First-principles data

| Compound | Symmetry | Functional | ΔH_mix relative to Ag2GeS2Te (Imm2) and Cu2GeS2Te (Imm2) [meV/atom] |
|---|---|---|---|
| Cu3AgGe2S4Te2 | P1 | PBE0-1/3+SOC | 4.353 |